Compound  Case  Method  Smallest O–Ru–O bond angle [deg]  Widest O–Ru–O angle [deg]
gaseous Ru(acac)2(CO)2⁻  doublet, anion of: bis(acetylacetonato)dicarbonylruthenium  ωB97X-D3(BJ)  78  150